DFT results

C on Si's site with added F near the interface of nitrided SiO2 on the polar faces of 4H-SiC, 0.7 Å deep on the 4H-SiC side of interface 1, nitrided SiO2/Si-face 4H-SiC(0001) by HSE06 (remark: one site in one model) -> total spin magnetic moment (q = 0) 1 μB, highest Hirshfeld atomic spin density, on C, q = 0 0.62 μB
V_Si near the SiO2/Si(111) interface, 7.8 Å into the Si from interface 2, at a site bonded to 4 Si by HSE06 (remark: one site in one model) -> total spin magnetic moment (q = +1) 1 μB, shortest Si-Si distance across the vacancy in charge state +1 3.17 Å, highest Hirshfeld atomic spin density, on Si, q = +1 0.42 μB